Simulation summary

Rh₂Si₃Se₃ in R3̄, No. 148 by Meep, on r2SCAN+rVV10 with the gap of HSE06 → wire grid's extinction ratio at 365 nm 47.5 dB, wire grid's transmittance at 365 nm 53 %